DFT results

formula  symmetry  method  calculated band gap [eV]
hexagonal Pd2HfGa  P6_3/mmc  r2SCAN  0.00